compound; space group; case; theory; E_strained − E_unstrained [meV/atom]; mean biaxial stress (tension positive) [GPa]
SiTe; Cmc21, #36; (010) biaxial strain, ε∥ = -3%, ε⊥ = 0; r2SCAN+D3(BJ); 19.35; -3.834